Computed values

- one Ne atom on a free-standing hexagonal BN monolayer with two adjacent atoms missing, in its well inside the pore of the sheet: r2SCAN+rVV10 pore widening as mean in-plane displacement of the nearest N atoms away from the guest 0.00 Å